Simulation summary

Cd$_2$Cs$_2$OSe$_2$ (010) surface in C2/m, 10.8 Å thick film / HSE06 hybrid DFT / specific surface energy: 0.34 J m⁻²
CuGaPd (100) surface in I4mm, 7.7 Å thick film / BEEF-vdW (remark: doubtful: it includes the strain energy of another functional's geometry) / specific surface energy: 1.22 J m⁻²
Rh$_2$Ta (001) surface in Cmcm, 3.9 Å thick film / r2SCAN meta-GGA / DOS within ~0.2 eV of E$_F$: 0.936 states/eV per atom
Ca$_3$RhSr (001) surface in P-1, 7.0 Å thick film / MACE-MPA-0 (machine-learned potential) / specific surface energy: 0.37 J m⁻²
Ti2Nb2C3 in C2/m, (001) surface, 5.3 Å film / DFT (PBEsol) / specific surface energy: 2.74 J m⁻²
indium trichloride in C2/m / HSE06+BSE / binding energy E$_{bind}$ of the lowest momentum-direct exciton: 1.310 eV / photon energy of the first optically allowed exciton resonance: 3.908 eV / n(589 nm) with excitonic effects: 1.921
Br$_6$NaRb$_2$Sc in I4/m, substitutional tellurium on the bromine site (2-fold site), on 1 of 30 sublattice sites / r2SCAN meta-GGA / substitutional energy: 3.16 eV
AsP$_2$Ta$_3$ in P-6m2 / DFT-LDA / DOS within ~0.2 eV of E$_F$: 0.167 states/eV per atom
CoNi2Zn in I4/mmm, (100) surface, 7.1 Å film / DFT-LDA / vacuum work function: 4.70 eV
Pd$_2$Ta (010) surface in Immm, 5.8 Å thick film / r2SCAN+SOC / vacuum work function: 4.41 eV
Hf2FeIr in P4/mmm / DFT (PBEsol) / DOS within ~0.4 eV of E$_F$: 0.616 states/eV per atom / spin polarization around the Fermi energy: 32.99 % / maximum spin magnetic moment on a single atom: 1.044 μ_B
GeNbRu in P-6m2 / DFT (PBEsol) / K$_0$: 228 GPa